Simulation summary

1. short-circuited RuO2(100)/Pca2_1-Hf0.5Zr0.5O2(001)/RuO2(100) heterostructure with each electrode terminated by its O plane, 8 cation planes thick, ordered alloy, rutile RuO2 strained to fit the film, abrupt single-domain model, polarization counted from cubic fluorite, with 1/2 O removed and 1/2 F added for each outermost cation at its top interface, polarized away from the top interface, at the interface that the polarization points away from: r2SCAN+rVV10 (remark: not checked against measurements; the film reconstructed here) areal density of contacts from the film's Zr to the electrode's O 5.0 per nm², shortest length of contacts from the film's Zr to the electrode's O 2.12 Å, mean length of contacts from the film's Zr to the electrode's O 2.32 Å, areal density of contacts from the film's Hf to the electrode's O 6.3 per nm², shortest length of contacts from the film's Hf to the electrode's O 2.13 Å, mean length of contacts from the film's Hf to the electrode's O 2.27 Å